Computed values

With DFT-r2SCAN, we obtain for a sheet of Mo3Se5S (remark: doubtful) an electron affinity of 4.17 eV.
With DFT-PBEsol, we obtain for a sheet of InSbTe3 (remark: doubtful) an electron affinity of 4.58 eV.
Calculations on an atomically thin sheet of indium(II) sulfide (InS) with DFT-HSE06 yield an electron affinity of 4.00 eV.
With DFT-HSE06, we obtain for an atomically thin sheet of dibismuth tritelluride (Bi2Te3) an electron affinity of 4.29 eV.
With revTPSS, we obtain for a sheet of MoO3 (+2.4% biaxial strain in its plane) an electron affinity of 6.34 eV.
With DFT-PBE, we obtain for a sheet of SnSSe an electron affinity of 4.98 eV.
Calculations on a sheet of PbO with DFT-r2SCAN yield an electron affinity of 1.74 eV.
Calculations on a sheet of WSSe (+2% biaxial strain in its plane) with PBE+SOC (remark: doubtful) yield an electron affinity of 3.73 eV.
With HSE06@PBE, we obtain for an atomically thin sheet of Sb2OTe2 an electron affinity of 3.51 eV.
Calculations on an atomically thin sheet of AlInCdO4 with PBE+D3(BJ) (remark: doubtful) yield an electron affinity of 4.56 eV.
Calculations on an atomically thin sheet of magnesium monoxide (MgO) with DFT-HSE06 yield an electron affinity of 1.71 eV.
With DFT-r2SCAN, we obtain for an atomically thin sheet of SnSb2Te4 an electron affinity of 4.20 eV.